Calculations on Sr3PtAu2 [Cmmm] with r²SCAN yield a N(E_F) including spin-orbit coupling of 0.52 per eV per atom. With r²SCAN, we obtain for orthorhombic Ca₆PtZn₅ [Cmmm] a N(E_F) including spin-orbit coupling of 0.62 per eV per atom and an atomization energy per atom with SOC of 2.42 eV/atom. With r²SCAN, we obtain for tetragonal BaCuAuP [P4/nmm] a N(E_F) including spin-orbit coupling of 0.45 per eV per atom. With r²SCAN, we obtain for NaCeSn [P63/mmc] a N(E_F) including spin-orbit coupling of 0.14 per eV per atom. Calculations on rhombohedral Ca₃Pt₈Cu [R3m] with r²SCAN yield a N(E_F) including spin-orbit coupling of 0.60 per eV per atom and an atomization energy per atom with SOC of 5.02 eV/atom. Calculations on rhombohedral Mg₂Zr₂Ir₃ [R-3m] with r²SCAN yield a N(E_F) including spin-orbit coupling of 0.53 per eV per atom and an atomization energy per atom with SOC of 5.53 eV/atom. With r²SCAN, we obtain for Ti2MnFeIr2Ga2 [P-4m2] a N(E_F) including spin-orbit coupling of 0.43 per eV per atom. Calculations on NiPd6Sb2 [R-3m] with r²SCAN yield a N(E_F) including spin-orbit coupling of 0.59 per eV per atom.